Computed values

Q: What does r2SCAN-D4/SMD//B3LYP-D4 give for the reaction in water from reactants SiF3(NHCH3) and H3PO4 to products CH3(NH2) and SiF3(OP(O)(OH)2) (pure water as a continuum only, non-dissociated solutes at 1 mol/L) (remark: checked against only a few measurements)?
A: The ΔG of reaction (25 °C) is -17.3 kJ/mol.

Task: estimate the r2SCAN-D4/SMD//B3LYP-D4 result for the conversion of Si(CH3)2(NH2)(NHSiH3) and H2O2 to Si(CH3)2(NH2)(OOH) and SiH3(NH2) in an aqueous medium (pure water as a continuum only, non-dissociated solutes at 1 mol/L) (remark: checked against only a few measurements).
Answer: ΔG of reaction (25 °C) -33.9 kJ/mol

Task: estimate the LC-ωPBE-D3(BJ)/SMD//B3LYP-D4 result for the conversion of SiHF2(SiH3) and S(O)2(OH)(OOH) to H2SO4 and SiF2(OH)(SiH3) in an aqueous medium (pure water as a continuum only, non-dissociated solutes at 1 mol/L) (remark: checked against only a few measurements).
Answer: ΔG of reaction (25 °C) -480.9 kJ/mol

Task: estimate the ωB97M-V/C-PCM//B3LYP-D4 result for the solution-phase reaction CH3C(O)OOH + Si(OH)3(Ge(GeH3)3) → CH3COOH + Si(OH)3(OGe(GeH3)3) (solvent: water) (pure water as a continuum only, non-dissociated solutes at 1 mol/L) (remark: checked against only a few measurements).
Answer: ΔG of reaction (25 °C) -445.6 kJ/mol

Task: estimate the ωB97M-V/SMD//B3LYP-D4 result for the aqueous reaction C2H8O2Si2 (SMILES C[Si]1(C)O[SiH2]O1) + H3PO4 → Si(CH3)2(OSiH2OH)(OP(O)(OH)2) (pure water as a continuum only, non-dissociated solutes at 1 mol/L) (remark: checked against only a few measurements).
Answer: ΔG of reaction (25 °C) -86.4 kJ/mol and electronic energy difference ΔEel (products minus reactants) -136.3 kJ/mol

Q: What does DLPNO-CCSD(T)/CBS//B3LYP-D4 plus ωB97M-V/SMD solvation give for the conversion of CH3C(O)OOH and SiF3(SiH2PH2) to CH3COOH and SiF3(OSiH2PH2) in an aqueous medium (pure water as a continuum only, non-dissociated solutes at 1 mol/L) (remark: checked against only a few measurements)?
A: The ΔG of reaction (25 °C) is -549.9 kJ/mol.

Task: estimate the LC-ωPBE-D3(BJ)/SMD//B3LYP-D4 result for the aqueous reaction SiF2(OH)(CH3) + H3PO4 → CH4 + SiF2(OH)(OP(O)(OH)2) (undissociated molecules at 1 mol/L in pure water, no explicit solvent) (remark: checked against only a few measurements).
Answer: ΔG of reaction (25 °C) -63.1 kJ/mol

Task: estimate the ωB97M-V/C-PCM//B3LYP-D4 result for the aqueous reaction Si(OH)2(CH3)2 + HF → CH4 + SiF(OH)2(CH3) (undissociated molecules at 1 mol/L in pure water, no explicit solvent) (remark: checked against only a few measurements).
Answer: ΔG of reaction (25 °C) -150.0 kJ/mol